{"formula": "PtIn2", "sg": "Fm-3m", "case": "Pd substituting for Pt, 1 in 8", "xc": "PET-OMAD-S (machine-learned potential)", "ΔE_sub [eV]": 0.20}
{"formula": "W2Mo2SeTe7", "sg": "Pm, #6", "case": "substitutional Bi on the Te site (Bi_{Te}) (site 5 of 7), sublattice concentration 1/14", "xc": "r2SCAN+D3(BJ)", "D(E) averaged from about 0.4 eV below to about 0.4 eV above EF [states/eV per atom]": 0.315}
{"formula": "TaVO5", "sg": "P21/m", "case": "(010) surface, 7.4 Å film", "xc": "DFT (PBEsol)", "surface energy σ [J/m²]": 0.57}
{"formula": "Zn2SeTe", "sg": "P3m1, #156", "case": "(11-20) face, t_film = 8.3 Å", "experimental value": "bulk ZnSe0.5Te0.5 (alloy, F-43m): band gap = 2.12 eV", "xc": "HSEsol", "theoretical energy gap [eV]": 2.83}
{"formula": "TaV", "sg": "Cmmm", "xc": "PET-OMAD-S (machine-learned potential)", "formation energy [eV per atom]": 0.08}
{"formula": "TiW", "sg": "Cmmm, #65", "case": "(100) face, t_film = 11.0 Å", "xc": "DFT (PBEsol)", "WF [eV]": 3.92}
{"formula": "D019 NbCo3", "case": "(0001) face, t_film = 8.3 Å", "xc": "DFT (PBEsol)", "remark": "doubtful: it includes the strain energy of another functional's geometry", "surface energy σ [J/m²]": 3.01}
{"formula": "MgCdZn2S4", "sg": "Cm, #8", "case": "(010) face, t_film = 5.9 Å", "xc": "DFT-LDA", "E_vac − E_CBM [eV]": 4.00}
{"formula": "HfSiN2O", "sg": "P21, #4", "case": "substitutional Ga on the Si site (Ga_{Si}), sublattice concentration 1/6", "xc": "r2SCAN meta-GGA", "total magnetization of the cell [μ_B]": 1, "maximum spin magnetic moment on a single atom [μ_B]": 0.428}
{"formula": "MoSTe", "case": "substitutional Bi on the Te site (Bi_{Te}) in a sheet, sublattice concentration 1/12", "xc": "DFT-LDA", "remark": "doubtful", "WF [eV]": 5.78}
{"formula": "CdI2-type CoO2", "case": "atomically thin sheet, 4 layers thick", "xc": "r2SCAN+D3(BJ)", "mean NN distance [angstrom]": 1.857, "vertical height h between the lowest and highest atoms [angstrom]": 14.80, "average layer-to-layer distance [angstrom]": 4.311}
{"formula": "Pt2SeSTe2", "sg": "P3m1, #156", "xc": "r2SCAN+D3(BJ)", "ΔH_mix relative to PtSTe (P-3m1) and PtSeTe (P-3m1) [meV/atom]": 2.012}